First-principles data

compound	symmetry	system	method	result
4Hb-TaS2	P63/mmc	+0.5% biaxial strain in the (0001) plane	vdW-DF3-opt1	near-Fermi-level density of states (DOS, window half-width ≈ 0.4 eV) 0.529 states/eV per atom; elastic strain energy 0.657 meV atom⁻¹; mean in-plane stress σ_∥ (positive = tensile) 1.216 GPa
Cd12Gd3Ca	P-6m2	-	PBEsol	near-Fermi-level density of states (DOS, window half-width ≈ 0.4 eV) 0.926 states/eV per atom; degree of spin polarisation around E_F -44.16 %; largest atomic spin magnetic moment 7.127 μB
Cd2Ag3AsO6	C2/m	-	PBEsol	near-Fermi-level density of states (DOS, window half-width ≈ 0.4 eV) 0.152 states/eV per atom; Hill-averaged shear modulus G_H 28.80 GPa; VRH Young's modulus 79.88 GPa; isotropic Poisson ratio (VRH) 0.387; v_L (polycrystal) 4.671 km s⁻¹; transverse elastic wave velocity in the polycrystal 2.009 km s⁻¹
WBa3N3	Cmcm	-	LDA	near-Fermi-level density of states (DOS, window half-width ≈ 0.4 eV) 0.384 states/eV per atom
Ga2InSb3As6	P3m1	-	r2SCAN-L	near-Fermi-level density of states (DOS, window half-width ≈ 0.4 eV) 0.319 states/eV per atom
NiLiRb2F6	Fm-3m	spins antiparallel between neighbouring (111) planes	AM05	near-Fermi-level density of states (DOS, window half-width ≈ 0.4 eV) 0.321 states/eV per atom; largest atomic spin magnetic moment 0.767 μB
VZrO4	P2/c	ISPIN = 1	PBEsol	near-Fermi-level density of states (DOS, window half-width ≈ 0.4 eV) 0.650 states/eV per atom; energy relative to the ferromagnetically initialized configuration 175.8 meV per V atom
Co3Ru2Si10	R-3m	under 7.5 GPa pressure	vdW-DF-C09	near-Fermi-level density of states (DOS, window half-width ≈ 0.4 eV) 0.372 states/eV per atom
4H-NbSe2	-	-	rev-vdW-DF2	near-Fermi-level density of states (DOS, window half-width ≈ 0.4 eV) 0.735 states/eV per atom
Ni2CoRuSi8	R-3m	under 12 GPa pressure	vdW-DF3-opt2	near-Fermi-level density of states (DOS, window half-width ≈ 0.4 eV) 0.244 states/eV per atom
PtSnZrSe3Te3	Cm	+2.4% (100) biaxial strain	r2SCAN+rVV10	near-Fermi-level density of states (DOS, window half-width ≈ 0.4 eV) 0.207 states/eV per atom
IrZrSi	Pnma	-	vdW-DF2	near-Fermi-level density of states (DOS, window half-width ≈ 0.4 eV) 0.593 states/eV per atom
Pb5Si4C3	Pm	under 1 GPa pressure	r2SCAN	near-Fermi-level density of states (DOS, window half-width ≈ 0.4 eV) 0.241 states/eV per atom
Ti3HfSiC2	Cmcm	-	WC	near-Fermi-level density of states (DOS, window half-width ≈ 0.4 eV) 0.481 states/eV per atom
pyrochlore Ir2Bi2O7	-	-1.5% (111) biaxial strain	LDA	near-Fermi-level density of states (DOS, window half-width ≈ 0.4 eV) 0.336 states/eV per atom
Sr4PdCuZn2	P-6m2	-	PBEsol	near-Fermi-level density of states (DOS, window half-width ≈ 0.4 eV) 0.692 states/eV per atom